Computed values

DFT (r2SCAN) gives Ti₄Fe₃Pd (P4/mmm) a Re εr at 633 nm wavelength of -2.4 and an imaginary part of the dielectric function at 633 nm of 19.
DFT (r2SCAN) predicts that NiAu₆Zn₁₂ (R3̄m) has a Re εr at 633 nm wavelength of -14 and an imaginary part of the dielectric function at 633 nm of 33.
DFT (r2SCAN) gives Y₃Pt₂ (P4/mbm) a Re εr at 633 nm wavelength of -5.7 and an imaginary part of the dielectric function at 633 nm of 15.
DFT (r2SCAN) gives Sc4HfPt5 (P4/mmm) a Re εr at 633 nm wavelength of -6.7 and an imaginary part of the dielectric function at 633 nm of 7.1.